Computed values

| Crystal | Functional | Computed E$_g$ [eV] |
|---|---|---|
| cubic potassium niobium oxide | PBEsol | 1.51 |